formula; symmetry; case; functional; remark; result
Fe3CoPdMn; P3m1; -; MS-PBEl; -; "density of states within about 0.2 eV of the Fermi level 0.684 states/eV per atom; spin polarisation near the Fermi level -28.66 %; largest spin moment on one atom 3.378 μB"
Ti₄InPbN₂; P6̄m2, #187; -; r2SCAN+rVV10; -; density of states within about 0.2 eV of the Fermi level 0.634 states/eV per atom
anti-ThCr2Si2-type Dy₂BiO₂; -; pressurized to 2.5 GPa; HSE06; -; "density of states within about 0.2 eV of the Fermi level 0.094 states/eV per atom; spin polarisation near the Fermi level 1.51 %; largest spin moment on one atom 4.913 μB"
TaPt₅; C2/m, #12; -; PBEsol+SOC; -; density of states within about 0.2 eV of the Fermi level 0.646 states/eV per atom
Ti₂FeN; P6₃/mmc, #194; -; HSE06; -; "density of states within about 0.2 eV of the Fermi level 0.246 states/eV per atom; spin polarisation near the Fermi level 25.91 %; largest spin moment on one atom 2.337 μB"
Ba₄PtPd; C2/m, #12; -; r2SCAN+rVV10; -; density of states within about 0.2 eV of the Fermi level 0.469 states/eV per atom
SnGe7C2; I-4m2; -; MGGAC; -; density of states within about 0.2 eV of the Fermi level 0.177 states/eV per atom
MgAuSn₂; Cmcm, #63; -; revTPSS; -; density of states within about 0.2 eV of the Fermi level 0.414 states/eV per atom
SnPt₂SSe₅; P3m1, #156; -; r2SCAN+rVV10; -; density of states within about 0.2 eV of the Fermi level 0.092 states/eV per atom
TiNiCu₂; P4/nmm, #129; -; MS1; -; density of states within about 0.2 eV of the Fermi level 0.432 states/eV per atom
Ta₂RuC; P6₃/mmc, #194; pressurized to 15 GPa; optB86b-vdW; -; density of states within about 0.2 eV of the Fermi level 0.536 states/eV per atom
NaGaTe₂; R3̄m, #166; -; r2SCAN; -; "density of states within about 0.2 eV of the Fermi level 0.216 states/eV per atom; mean Fermi velocity 4.024 10⁵ m/s"
NbCrP; P6̄2m, #189; -; PBEsol; -; "density of states within about 0.2 eV of the Fermi level 0.804 states/eV per atom; spin polarisation near the Fermi level 10.03 %; largest spin moment on one atom 0.130 μB"
MoIrRu₃Ni₃; P4̄m2, #115; -; PBEsol; doubtful; density of states within about 0.2 eV of the Fermi level 1.164 states/eV per atom
Zr₂PbP; P6₃/mmc, #194; -; LDA; -; density of states within about 0.2 eV of the Fermi level 0.732 states/eV per atom
Mg₂Au₂Ga; P4/mbm, #127; -; rev-vdW-DF2; -; density of states within about 0.2 eV of the Fermi level 0.318 states/eV per atom
AsTe; Fm-3m; +0.5% uniaxial strain along [001]; LDA; -; "density of states within about 0.2 eV of the Fermi level 0.499 states/eV per atom; mean Fermi velocity 15.80 10⁵ m/s; energy relative to the unstrained cell 0.281 meV/atom; uniaxial stress, positive in tension 0.772 GPa"
Ti₂WB₂; P4/mbm, #127; -; HSE12s; -; density of states within about 0.2 eV of the Fermi level 0.339 states/eV per atom
WMo₃N₄; C2/m, #12; under uniaxial strain of -1% in the [001] direction; r2SCAN; -; "density of states within about 0.2 eV of the Fermi level 0.421 states/eV per atom; energy relative to the unstrained cell 1.610 meV/atom; uniaxial stress, positive in tension -4.722 GPa"
CeNi₂P₂; I4/mmm, #139; biaxial ε_∥ = +1.6%, (100) plane; PBEsol; doubtful: the average over energy may be far from the value at the Fermi level itself, and can even change the other way; density of states within about 0.2 eV of the Fermi level 1.114 states/eV per atom
Nb₂MnIr₂NiAl₂; P4̄m2, #115; -; HSE06; -; density of states within about 0.2 eV of the Fermi level 0.396 states/eV per atom
NbTa₂Fe₃; P4/mmm, #123; -; r2SCAN+SOC; -; "density of states within about 0.2 eV of the Fermi level 0.694 states/eV per atom; largest spin moment on one atom 1.707 μB; largest orbital moment on one atom, in size 0.043 μB"
VRe₇; P4/mmm, #123; constrained to the VW₇ lattice; TPSS; -; density of states within about 0.2 eV of the Fermi level 0.978 states/eV per atom
ZnWN2; P63mc; at 5 GPa; LDA; -; density of states within about 0.2 eV of the Fermi level 0.028 states/eV per atom